First-principles data

Within rev-vdW-DF2, benzotriazole adsorbed on bare cubic TaN(100), distorted (coverage 0.65 per nm², intact) (remark: the thin slab distorts; the surface is metastable, as it has a lower form) is found to have a shortest bond from adsorbate N to surface Ta of 2.13 Å.